At the rSCAN level, AlF$_4$Tl in #123 shows a computed smallest direct gap of 4.727 eV.
According to MACE-MPA-0 (machine-learned potential), CaLaO$_4$Sc in #107 has a formation energy of -3.41 eV/atom.
According to DFT-PBEsol, wurtzite SeZn (biaxially strained by -1% in the (0001) plane) has a lattice constant a of 3.934 Å, a lattice constant c of 6.570 Å, a density of 5.443 g/cm³, a mean distance to the nearest neighbour of 2.425 Å, a shortest distance from Zn to its first shell of neighbours of 2.425 Å and a longest distance from Zn to its first shell of neighbours of 2.437 Å. Measurements on unstrained SeZn (wurtzite, P63mc) find a = 3.98, c = 6.53 Å and a density of 5.26 g/cm³ (300 K).
According to DFT (r2SCAN), Cd$_3$HgSTe$_3$ in #46 (remark: doubtful: it includes the strain energy of another functional's geometry) has an energy relative to the R3m order of 0.394 meV/atom.
At the DFT-PBEsol level, Zr4PtZn in C2/m (+2% biaxial strain in the (001) plane, other dimensions held) shows a density of states within about 0.2 eV of the Fermi level of 0.740 states/eV per atom, an energy relative to the unstrained cell of 13.74 meV/atom and a mean in-plane stress, positive in tension of 5.403 GPa.
At the HSE06@PBE level, GeSeSnTe in #6 shows a computed smallest direct gap of 0.965 eV.
According to PBE0@PBE, F$_3$LiZn in #63 has a computed smallest direct gap of 7.782 eV.
According to DFT-PBEsol, GeO$_6$Si$_2$ in #21 (under uniaxial strain of +0.5% in the [100] direction) has a mean electron effective mass of 0.54 m_e.
According to DFT-PBEsol, HgPb$_4$S$_4$Se in #8 has a mean distance from the Hg site to its 6 nearest neighbours of 2.955 Å.
According to SevenNet-0 (machine-learned potential), Co$_2$Fe in #12 (under uniaxial strain of +1.5% in the [001] direction) has a volume of 11.2 Å³/atom.
According to GLLB-SC, O$_3$PbTi in #38 has a mean electron effective mass of 1.04 m_e.
At the DFT-PBE level, zinc-blende GeSi in #216 shows an energy relative to the Cc structure of 10.32 meV/atom.